Simulation summary

AgCs3K2Sb2 (R-3m, no. 166) by LDA => frequency of the lowest Γ-point optical mode (negative values denote imaginary frequencies) 36.76 cm-1
AlPdRh2 (I4/mmm, no. 139) by r2SCAN => electron-phonon resistivity at 300 K 51.0 μΩ cm